Simulation summary

When an In_Ga-Mn_Ga pair in GaN (charge 0, spin 2, about Cs symmetry, nucleus: Ga with 4 N at 1.93 to 1.96 Å, 3.23 Å from the atom with the most spin, mean of 2 alike) is calculated with HSE, the ⁶⁹Ga quadrupole coupling constant is -6.80 MHz, the EFG asymmetry parameter η is 0.31, the Voronoi spin population of the atom is 0.011 electrons, the atomic s spin population ρs (PAW sphere) is 0.004 electrons, the net p-electron spin within the atom's projector augmented-wave sphere is 0.008 electrons and the Nd↑ − Nd↓ in the atom's PAW sphere is 0.001 electrons. We ran r2SCAN on HSE06 geometries on a Ca_Ga-In_Ga pair in beta-Ga2O3 in C2/m (charge +1, spin 1, on the Ga site with 6 O at a mean 2.00 Å and the Ga site with 6 O at a mean 2.00 Å, about C1 symmetry, nucleus: Ga with 4 O at 1.80 to 1.91 Å, 1.91 Å from the atom with the most spin) and found that its ⁶⁹Ga quadrupole coupling constant is 31.1 MHz and its Voronoi spin population of the atom is -0.006 electrons.